Within DD-RSH-CAM, interstitial Au in ZrSiO4 [I41/amd] (remark: the guest may have taken a host atom's site) is found to have a r_min(Au–Si), charge state q = -1 of 2.30 Å.